GGA-PBEsol run on MoTiNbN₃ [Amm2], (001) in-plane biaxial strain of -0.8% finished: volume = 10 Å³/atom
GGA-PBEsol run on PbCdSeTe [R3m], -1.5% uniaxial strain along [11-20] finished: volume = 27 Å³/atom
GGA-PBEsol run on GeWO₅ [Pm], lattice fixed to that of SnWO₅ finished: mean distance to the nearest neighbour = 1.841 Å, mean distance from the Ge site to its 5 nearest neighbours = 1.999 Å
r²SCAN run on ordered ZnIn₀.₅Al₁.₅O₄ [R-3m], under 8 GPa finished: electron effective mass = 0.34 m_e